a collision-limit estimate on ωB97M(2)//PBE0-D3(BJ) predicts that the gas-phase reaction Al(NH2)2(NMe2) → Al(NH2)(NMe2) + NH2 (remark: not checked against measurements) has a log₁₀ of the upper-bound high-pressure-limit rate coefficient in s⁻¹ at 200 °C of -31.1, a log₁₀ of the upper-bound high-pressure-limit rate coefficient in s⁻¹ at 300 °C of -22.5 and a log₁₀ of the upper-bound high-pressure-limit rate coefficient in s⁻¹ at 400 °C of -16.5.

a collision-limit estimate on PBE0-D3(BJ) predicts that the gas-phase reaction AsCl2(SMe) → AsCl2 + SMe (remark: not checked against measurements) has a log₁₀ of the upper-bound high-pressure-limit rate coefficient in s⁻¹ at 200 °C of -7.8, a log₁₀ of the upper-bound high-pressure-limit rate coefficient in s⁻¹ at 300 °C of -3.2 and a log₁₀ of the upper-bound high-pressure-limit rate coefficient in s⁻¹ at 400 °C of 0.0.

a collision-limit estimate on r²SCAN-D4//PBE0-D3(BJ) gives the gas-phase reaction Ta(SiMe3)F4 → TaF4 + SiMe3 (remark: not checked against measurements) a log₁₀ of the upper-bound high-pressure-limit rate coefficient in s⁻¹ at 200 °C of -6.6, a log₁₀ of the upper-bound high-pressure-limit rate coefficient in s⁻¹ at 300 °C of -2.1 and a log₁₀ of the upper-bound high-pressure-limit rate coefficient in s⁻¹ at 400 °C of 1.0.

a collision-limit estimate on PBE0-D3(BJ) predicts that the gas-phase reaction AlMe2(NH2) → AlMe(NH2) + Me (remark: not checked against measurements) has a log₁₀ of the upper-bound high-pressure-limit rate coefficient in s⁻¹ at 200 °C of -18.7, a log₁₀ of the upper-bound high-pressure-limit rate coefficient in s⁻¹ at 300 °C of -12.2 and a log₁₀ of the upper-bound high-pressure-limit rate coefficient in s⁻¹ at 400 °C of -7.6.

a collision-limit estimate on ωB97M-V//PBE0-D3(BJ) predicts that the gas-phase reaction TiBr → Ti + Br (remark: not checked against measurements; a ground state's spin is unsure) has a log₁₀ of the upper-bound high-pressure-limit rate coefficient in s⁻¹ at 200 °C of -24.1, a log₁₀ of the upper-bound high-pressure-limit rate coefficient in s⁻¹ at 300 °C of -17.3 and a log₁₀ of the upper-bound high-pressure-limit rate coefficient in s⁻¹ at 400 °C of -12.6.

a collision-limit estimate on ωB97M-V//PBE0-D3(BJ) gives the gas-phase reaction SnMe2F2 → SnMe2F + F (remark: not checked against measurements) a log₁₀ of the upper-bound high-pressure-limit rate coefficient in s⁻¹ at 200 °C of -38.4, a log₁₀ of the upper-bound high-pressure-limit rate coefficient in s⁻¹ at 300 °C of -28.7 and a log₁₀ of the upper-bound high-pressure-limit rate coefficient in s⁻¹ at 400 °C of -21.8.

a collision-limit estimate on CCSD(T)//PBE0-D3(BJ) gives the gas-phase reaction GeMe3(NEtMe) → GeMe2(NEtMe) + Me (remark: not checked against measurements) a log₁₀ of the upper-bound high-pressure-limit rate coefficient in s⁻¹ at 200 °C of -17.2, a log₁₀ of the upper-bound high-pressure-limit rate coefficient in s⁻¹ at 300 °C of -11.0 and a log₁₀ of the upper-bound high-pressure-limit rate coefficient in s⁻¹ at 400 °C of -6.6.

a collision-limit estimate on CCSD(T)//PBE0-D3(BJ) predicts that the gas-phase reaction AuCl(PH3) → AuCl + PH3 (remark: not checked against measurements) has a log₁₀ of the upper-bound high-pressure-limit rate coefficient in s⁻¹ at 200 °C of -7.9, a log₁₀ of the upper-bound high-pressure-limit rate coefficient in s⁻¹ at 300 °C of -3.5 and a log₁₀ of the upper-bound high-pressure-limit rate coefficient in s⁻¹ at 400 °C of -0.4.

a collision-limit estimate on ωB97M-V//PBE0-D3(BJ) gives the gas-phase reaction CuCp(NCMe) → CuCp + MeCN (NCMe: acetonitrile) (remark: not checked against measurements; unsure, as CCSD(T) disagrees) a log₁₀ of the upper-bound high-pressure-limit rate coefficient in s⁻¹ at 200 °C of 2.9, a log₁₀ of the upper-bound high-pressure-limit rate coefficient in s⁻¹ at 300 °C of 5.5 and a log₁₀ of the upper-bound high-pressure-limit rate coefficient in s⁻¹ at 400 °C of 7.3.

a collision-limit estimate on r²SCAN-D4//PBE0-D3(BJ) predicts that the gas-phase reaction Si(SiH3)F3 → SiF3 + SiH3 (remark: not checked against measurements) has a log₁₀ of the upper-bound high-pressure-limit rate coefficient in s⁻¹ at 200 °C of -17.0, a log₁₀ of the upper-bound high-pressure-limit rate coefficient in s⁻¹ at 300 °C of -10.9 and a log₁₀ of the upper-bound high-pressure-limit rate coefficient in s⁻¹ at 400 °C of -6.6.

a collision-limit estimate on PBE0-D3(BJ) predicts that the gas-phase reaction AlH3(NEtMe2) → AlH3 + NEtMe2 (remark: not checked against measurements) has a log₁₀ of the upper-bound high-pressure-limit rate coefficient in s⁻¹ at 200 °C of 3.1, a log₁₀ of the upper-bound high-pressure-limit rate coefficient in s⁻¹ at 300 °C of 5.7 and a log₁₀ of the upper-bound high-pressure-limit rate coefficient in s⁻¹ at 400 °C of 7.4.

a collision-limit estimate on PBE0-D3(BJ) gives the gas-phase reaction ZrCl4(NCMe) → ZrCl4 + MeCN (NCMe: acetonitrile) (remark: not checked against measurements) a log₁₀ of the upper-bound high-pressure-limit rate coefficient in s⁻¹ at 200 °C of 9.7, a log₁₀ of the upper-bound high-pressure-limit rate coefficient in s⁻¹ at 300 °C of 11.0 and a log₁₀ of the upper-bound high-pressure-limit rate coefficient in s⁻¹ at 400 °C of 11.9.

a collision-limit estimate on r²SCAN-D4//PBE0-D3(BJ) gives the gas-phase reaction InCl2(OEt) → InCl2 + OEt (remark: not checked against measurements) a log₁₀ of the upper-bound high-pressure-limit rate coefficient in s⁻¹ at 200 °C of -9.3, a log₁₀ of the upper-bound high-pressure-limit rate coefficient in s⁻¹ at 300 °C of -4.2 and a log₁₀ of the upper-bound high-pressure-limit rate coefficient in s⁻¹ at 400 °C of -0.7.

a collision-limit estimate on ωB97M(2)//PBE0-D3(BJ) gives the gas-phase reaction Ga(OMe)3 → Ga(OMe)2 + OMe (remark: not checked against measurements) a log₁₀ of the upper-bound high-pressure-limit rate coefficient in s⁻¹ at 200 °C of -21.5, a log₁₀ of the upper-bound high-pressure-limit rate coefficient in s⁻¹ at 300 °C of -14.4 and a log₁₀ of the upper-bound high-pressure-limit rate coefficient in s⁻¹ at 400 °C of -9.5.

a collision-limit estimate on CCSD(T)//PBE0-D3(BJ) gives the gas-phase reaction CrO → Cr + O (remark: not checked against measurements; a large T1 diagnostic) a log₁₀ of the upper-bound high-pressure-limit rate coefficient in s⁻¹ at 200 °C of -34.8, a log₁₀ of the upper-bound high-pressure-limit rate coefficient in s⁻¹ at 300 °C of -26.1 and a log₁₀ of the upper-bound high-pressure-limit rate coefficient in s⁻¹ at 400 °C of -19.9.

a collision-limit estimate on ωB97M-V//PBE0-D3(BJ) predicts that the gas-phase reaction HfCl2(OiPr)2 → HfCl2(OiPr) + OiPr (remark: not checked against measurements) has a log₁₀ of the upper-bound high-pressure-limit rate coefficient in s⁻¹ at 200 °C of -36.8, a log₁₀ of the upper-bound high-pressure-limit rate coefficient in s⁻¹ at 300 °C of -26.9 and a log₁₀ of the upper-bound high-pressure-limit rate coefficient in s⁻¹ at 400 °C of -19.9.

a collision-limit estimate on ωB97M(2)//PBE0-D3(BJ) gives the gas-phase reaction SiF4(NH2Me) → SiF4 + MeNH2 (remark: not checked against measurements) a log₁₀ of the upper-bound high-pressure-limit rate coefficient in s⁻¹ at 200 °C of 12.6.

a collision-limit estimate on PBE0-D3(BJ) predicts that the gas-phase reaction PMeCl2 → PCl2 + Me (remark: not checked against measurements) has a log₁₀ of the upper-bound high-pressure-limit rate coefficient in s⁻¹ at 200 °C of -13.2, a log₁₀ of the upper-bound high-pressure-limit rate coefficient in s⁻¹ at 300 °C of -7.7 and a log₁₀ of the upper-bound high-pressure-limit rate coefficient in s⁻¹ at 400 °C of -3.9.

a collision-limit estimate on r²SCAN-D4//PBE0-D3(BJ) predicts that the gas-phase reaction GeMe3I → GeMe3 + I (remark: not checked against measurements) has a log₁₀ of the upper-bound high-pressure-limit rate coefficient in s⁻¹ at 200 °C of -16.2, a log₁₀ of the upper-bound high-pressure-limit rate coefficient in s⁻¹ at 300 °C of -10.5 and a log₁₀ of the upper-bound high-pressure-limit rate coefficient in s⁻¹ at 400 °C of -6.5.

a collision-limit estimate on PBE0-D3(BJ) predicts that the gas-phase reaction Hf(NMe2)3(OCH2CF3) → Hf(NMe2)3 + OCH2CF3 (remark: not checked against measurements) has a log₁₀ of the upper-bound high-pressure-limit rate coefficient in s⁻¹ at 200 °C of -35.4, a log₁₀ of the upper-bound high-pressure-limit rate coefficient in s⁻¹ at 300 °C of -25.7 and a log₁₀ of the upper-bound high-pressure-limit rate coefficient in s⁻¹ at 400 °C of -18.9.

a collision-limit estimate on ωB97M-V//PBE0-D3(BJ) predicts that the gas-phase reaction [InMe2(OAc)]2 → 2 InMe2(OAc) (remark: not checked against measurements) has a log₁₀ of the upper-bound high-pressure-limit rate coefficient in s⁻¹ at 200 °C of 10.3 and a log₁₀ of the upper-bound high-pressure-limit rate coefficient in s⁻¹ at 300 °C of 12.0.

a collision-limit estimate on CCSD(T)//PBE0-D3(BJ) predicts that the gas-phase reaction WOF4(NH2Me) → WOF4 + MeNH2 (remark: not checked against measurements) has a log₁₀ of the upper-bound high-pressure-limit rate coefficient in s⁻¹ at 200 °C of 4.5, a log₁₀ of the upper-bound high-pressure-limit rate coefficient in s⁻¹ at 300 °C of 6.8 and a log₁₀ of the upper-bound high-pressure-limit rate coefficient in s⁻¹ at 400 °C of 8.4.

a collision-limit estimate on r²SCAN-D4//PBE0-D3(BJ) gives the gas-phase reaction Al(SiCl3)Cl2 → AlCl2 + SiCl3 (remark: not checked against measurements) a log₁₀ of the upper-bound high-pressure-limit rate coefficient in s⁻¹ at 200 °C of -10.8, a log₁₀ of the upper-bound high-pressure-limit rate coefficient in s⁻¹ at 300 °C of -5.7 and a log₁₀ of the upper-bound high-pressure-limit rate coefficient in s⁻¹ at 400 °C of -2.1.

a collision-limit estimate on ωB97M(2)//PBE0-D3(BJ) predicts that the gas-phase reaction Hf(OMe)3(OiPr) → Hf(OMe)2(OiPr) + OMe (remark: not checked against measurements) has a log₁₀ of the upper-bound high-pressure-limit rate coefficient in s⁻¹ at 200 °C of -33.6, a log₁₀ of the upper-bound high-pressure-limit rate coefficient in s⁻¹ at 300 °C of -24.2 and a log₁₀ of the upper-bound high-pressure-limit rate coefficient in s⁻¹ at 400 °C of -17.5.